First-principles data

crystal	space group	system	functional	remark	conduction-band effective mass [m₀]
C8H9N3O2Se2	P-1	-	BEEF-vdW	doubtful	7.70
GaHgCsF6	P312	-	DFT-r2SCAN	-	0.79
BiYBa2O2Te3	Cm	cell parameters taken from Ba2ScBiO2Te3	DFT-r2SCAN	-	0.73
SnMg2GeP4	I-4	-	TASK	-	0.51
Cd3Mg2S5	I-4m2	-	MS1	-	0.23
GaTlF6	R-3	cell parameters taken from InGaF6	DFT-PBEsol	-	0.55
B6AlPSb6	Imm2	-	DFT-PBEsol	-	0.32
C6HCl2N3O6	C2	under 1.5 GPa pressure	rVV10	doubtful	4.87